Simulation summary

Compound, Space group, Functional, Result
ZnTi2ScC, "P4/mmm, no. 123", DFT-r2SCAN, magnitude of e²qQ/h at the Ti site 81.5 MHz; highest Ti NQR frequency 17.4 MHz; zinc electric field gradient (V_zz) 0.58 ×10²¹ V/m²; EFG asymmetry (Zn) 0.00; magnitude of e²qQ/h at the Zn site 1.70 MHz; highest Zn NQR frequency 0.510 MHz
In2ZnHf4, "Cmmm, no. 65", DFT-r2SCAN, magnitude of e²qQ/h at the In site 98.3 MHz; highest In NQR frequency 15.5 MHz
SrAu5In, I-4m2, DFT-r2SCAN, magnitude of e²qQ/h at the In site 127 MHz; highest In NQR frequency 21.1 MHz
MnBiSe3, "P21/m, no. 11", r2SCAN+rVV10, magnitude of e²qQ/h at the Mn site 7.57 MHz; highest Mn NQR frequency 2.01 MHz
GaCrMoC, "P63mc, no. 186", DFT-r2SCAN, magnitude of e²qQ/h at the Cr site 6.08 MHz; highest Cr NQR frequency 3.04 MHz; gallium electric field gradient (V_zz) -14.2 ×10²¹ V/m²; EFG asymmetry (Ga) 0.00; magnitude of e²qQ/h at the Ga site 58.7 MHz; highest Ga NQR frequency 29.3 MHz
LiBrF6, "C2/m, no. 12", r2SCAN+rVV10, magnitude of e²qQ/h at the Br site 34.8 MHz; highest Br NQR frequency 17.8 MHz
Ir2NiMo, "Pmmn, no. 59", DFT-r2SCAN, magnitude of e²qQ/h at the Ni site 10.5 MHz; highest Ni NQR frequency 5.83 MHz
IrBaB, "Cmce, no. 64", DFT-r2SCAN, magnitude of e²qQ/h at the B site 1.93 MHz; highest B NQR frequency 1.11 MHz
PbFCl-type EuOCl, P4/nmm, DFT-r2SCAN, magnitude of e²qQ/h at the Cl site 2.72 MHz; highest Cl NQR frequency 1.36 MHz
Ta2CaN4, "Cmcm, no. 63", DFT-r2SCAN, magnitude of e²qQ/h at the Ta site 874 MHz; highest Ta NQR frequency 186 MHz
Co3NiTe8, "R-3m, no. 166", r2SCAN+rVV10, magnitude of e²qQ/h at the Co site 16.9 MHz; highest Co NQR frequency 3.62 MHz
Sc2Ni3Rh, R-3m, DFT-r2SCAN, magnitude of e²qQ/h at the Ni site 13.3 MHz; highest Ni NQR frequency 6.72 MHz; rhodium electric field gradient (V_zz) -9.71 ×10²¹ V/m²; EFG asymmetry (Rh) 0.00
Ga3Ru2NiZr3, "P-62m, no. 189", DFT-r2SCAN, magnitude of e²qQ/h at the Ni site 15.5 MHz; highest Ni NQR frequency 7.73 MHz; ruthenium electric field gradient (V_zz) 9.85 ×10²¹ V/m²; EFG asymmetry (Ru) 0.00; magnitude of e²qQ/h at the Ru site 110 MHz; highest Ru NQR frequency 32.9 MHz
Ti6MnAs2, P-62m, DFT-r2SCAN, magnitude of e²qQ/h at the As site 10.7 MHz; highest As NQR frequency 5.34 MHz
Cu2NaRb3P2, "Pm, no. 6", r2SCAN+rVV10, magnitude of e²qQ/h at the Cu site 54.0 MHz; highest Cu NQR frequency 27.0 MHz
Cu4ZrHf2Ge4, "Immm, no. 71", DFT-r2SCAN, magnitude of e²qQ/h at the Zr site 8.49 MHz; highest Zr NQR frequency 2.47 MHz; copper electric field gradient (V_zz) -1.36 ×10²¹ V/m²; EFG asymmetry (Cu) 0.53; magnitude of e²qQ/h at the Cu site 7.24 MHz; highest Cu NQR frequency 3.79 MHz
GaIn2Te4, "I-42m, no. 121", r2SCAN+rVV10, magnitude of e²qQ/h at the Ga site 21.3 MHz; highest Ga NQR frequency 10.6 MHz; tellurium electric field gradient (V_zz) -26.6 ×10²¹ V/m²; EFG asymmetry (Te) 0.40
Ni2MnGe, Cmcm, DFT-r2SCAN, magnitude of e²qQ/h at the Mn site 25.5 MHz; highest Mn NQR frequency 7.63 MHz; germanium electric field gradient (V_zz) 7.24 ×10²¹ V/m²; EFG asymmetry (Ge) 0.96; magnitude of e²qQ/h at the Ge site 34.3 MHz; highest Ge NQR frequency 5.26 MHz
N2S3O2, "C2/c, no. 15", r2SCAN+rVV10, magnitude of e²qQ/h at the O site 6.44 MHz; highest O NQR frequency 1.78 MHz
PtCs2I4, "I4/mmm, no. 139", r2SCAN+rVV10, magnitude of e²qQ/h at the I site 978 MHz; highest I NQR frequency 291 MHz
AlZn6Pd2, "C2/m, no. 12", DFT-r2SCAN, magnitude of e²qQ/h at the Al site 10.2 MHz; highest Al NQR frequency 3.04 MHz
CrNb2O6, C2/c, r2SCAN+U, magnitude of e²qQ/h at the Nb site 34.0 MHz; highest Nb NQR frequency 5.46 MHz
RbHg2S2Br, P21/m, r2SCAN+rVV10, magnitude of e²qQ/h at the Br site 26.2 MHz; highest Br NQR frequency 14.3 MHz
Eu(SH)I, P63mc, r2SCAN+rVV10, magnitude of e²qQ/h at the H site 0.153 MHz; highest H NQR frequency 0.115 MHz; sulfur electric field gradient (V_zz) 15.8 ×10²¹ V/m²; EFG asymmetry (S) 0.00; magnitude of e²qQ/h at the S site 26.5 MHz; highest S NQR frequency 13.2 MHz